r2SCAN+rVV10 predicts that monoclinic Ca₂BeI₆ (space group Cm) has an E_form of -1.4 eV/atom.
r²SCAN gives cubic ordered BaMg₀.₂₅Cd₀.₇₅ (space group Im3̄m) an E_form of -0.3 eV/atom.